Simulation summary

Nb adatom on a free-standing 1H-MoTe2 monolayer containing a single top-layer Te vacancy, adsorption minimum, atom coming from beneath the sheet
functional: r2SCAN+rVV10
atoms-in-molecules (AIM) charge on Nb: 0.75 e
local magnetic moment on the Nb atom from Hirshfeld partitioning: 2.83 Bohr magnetons
total magnetic moment: 5 Bohr magnetons
shortest Nb-Te distance: 2.68 Å
shortest Nb-Mo distance: 3.24 Å